Compound & Space group & Theory & Total magnetic moment per atom [μB/atom] \\
\hline
YFe10Ge2 & I4/mmm & r²SCAN & 2.04 \\